Calculated properties

Formula, Symmetry, Functional, G_VRH [GPa], E_Hill [GPa], Single-crystal elastic constant C11 [GPa], Single-crystal elastic constant C12 [GPa], Single-crystal elastic constant C13 [GPa], Single-crystal elastic constant C33 [GPa]
hexagonal N3NbTa2, "P-62c, #190", PET-OMat-S (machine-learned potential), 175.1, 440.3, 507.1, 217.0, 163.9, 622.9
tetragonal ordered HgSe0.25Te0.75, "P-4m2, #115", MACE-MPA-0 (machine-learned potential), 14.00, 37.32, 61.09, 19.30, 31.93, 46.79